HfCo2CSi [Cmcm, orthorhombic], C_i⁰, 30-atom cell; r2SCAN; largest host-atom relaxation distance: 0.238 Å
MnScSi (1 0 0) [P4/nmm, tetragonal], 5.6 Å film; PBEsol; work function: 3.85 eV
VRbCl6 (0 1 0) [C2/m, monoclinic], 6.9 Å film; HSE06; calculated lowest direct bandgap: 2.076 eV
Zn2CdSe3 [I-4m2, tetragonal], V_Zn⁰, 30-atom cell; r2SCAN; average outward movement of the atoms coordinating the defect site: -0.085 Å; largest host-atom relaxation distance: 0.127 Å
AlHg2KS4 [I222, orthorhombic]; HSE06; mean atomic volume: 26.9 Å^3/atom
Cu4Sc2Y2O4TeSe3 [I4mm, tetragonal]; MS0; calculated band-gap energy: 1.31 eV
CuCd3Ti8 [C2/m, monoclinic]; PET-MAD-S 1.6 (machine-learned potential); heat of formation: -0.05 eV per atom
Ru3Mn8Nb [P3m1, trigonal], V_Mn⁰ (site 1 of 4), 36-atom cell, from the pure elements; AM05 (remark: doubtful: it includes the strain energy of another functional's geometry); defect formation energy: 2.88 eV